Computed values

crystal & space group & system & method & remark & ΔE$_{f}$ [eV] \\
\hline
LiF$_{2}$H & P6$_{3}$/mmc & neutral H interstitial ($\mathrm{H_{i}}$), vs. pure elements, 32 atoms/cell & BLYP & doubtful: it includes the strain energy of another functional's geometry & 3.4 \\